First-principles data

- RhPoBr, neutral polonium-site vacancy (VPo) in a sheet, 36-atom supercell: HSE (remark: doubtful) electron affinity 3.85 eV
- InSiTe3, 2D form: GGA-PBEsol electron affinity 4.37 eV
- monoclinic Pb3S2I2(001) surface [C2/m, #12], film thickness 16.2 Å: HISS+SOC electron affinity 4.32 eV
- NbS2Br2, 2D form: r2SCAN+D3(BJ)-ATM electron affinity 3.99 eV